[r²SCAN+rVV10] amorphous SiO2 with 4.1 OH per nm², reaction O-H* + O-VOCl2* → (O)2VOCl* + HCl (later ligand exchange; following O-H* + VOCl3 → O-VOCl2* + HCl; the grafted V is bonded to one O of the surface), 1.45 nm² cell (remark: one patch of a glass that a learned potential made): d(H–Cl) at the TS (bond formed) = 1.56 angstrom, d(V–O) at the TS (bond formed) = 1.91 angstrom, transition-state interatomic distance of the O–H bond broken in the reaction = 1.19 angstrom, transition-state interatomic distance of the V–Cl bond broken in the reaction = 2.54 angstrom, lower bound on the TS imaginary frequency = 331 cm-1